{"compound": "3C-SiC", "system": "Ag_Si center, overall spin moment 3 μB when the defect charge is 0, 2 μB when it is -1", "method": "r2SCAN", "remark": "the spin is unsure; such values missed their lab check", "emission width at 0 K (hole capture at charge -1) [eV]": 0.31}